Simulation summary

1T-hafnium(IV) sulfide by r2SCAN+rVV10 shifted to the HSE06 gap => ordinary-ray index of refraction at a wavelength of 589 nm 3.23, nc(589 nm) 2.74; vs experimental value: refractive index 2.49
Ta6Mo5Sn in Immm, No. 71 by DFT-r2SCAN => mean net atomic charge of Ta from Bader analysis 0.59 e, mean net atomic charge of Mo from Bader analysis -0.56 e, mean net atomic charge of Sn from Bader analysis -0.71 e
B2 cerium monotelluride by r2SCAN+rVV10 => net magnetization 0.94 μ_B/atom
Ca2Pt4CuSb3 in P-4m2, No. 115 by DFT-r2SCAN => interband contribution to ε2 at 0.5 eV 53, interband contribution to ε2 at 0.75 eV 28, interband contribution to ε2 at 1 eV 19, interband contribution to ε2 at 1.25 eV 18, interband contribution to ε2 at 1.5 eV 19, interband contribution to ε2 at 2 eV 12
Ti5TaC3 in C2/m, No. 12 by DFT-r2SCAN => average interband contribution to Im(ε) in the 800–2500 nm range 21
Zr3Au2Al in Fd-3m, No. 227 by DFT-r2SCAN => shear modulus μ 45.3 GPa, elastic modulus 122 GPa, Poisson ratio (ν) 0.35, ρ 9.77 g cm⁻³, bulk modulus of elasticity 132 GPa, AU 0.41
Rb3Sc3TiSe8 in R-3m by r2SCAN+rVV10 => Rb 4p orbital occupancy per atom 6.0, VBM-referenced center of mass of the occupied Rb 4p partial DOS -11.16 eV, Sc 3d orbital occupancy per atom 1.6, Ti 3d orbital occupancy per atom 2.5, VBM-referenced center of mass of the occupied Ti 3d partial DOS -2.58 eV, Se 4p orbital occupancy per atom 4.9
Li2Fe(PO4)2 in P-1, No. 2 by r2SCAN+U => P–O nearest-neighbor distance 1.53 Å, Li–O nearest-neighbor distance 1.91 Å, Fe–O nearest-neighbor distance 2.01 Å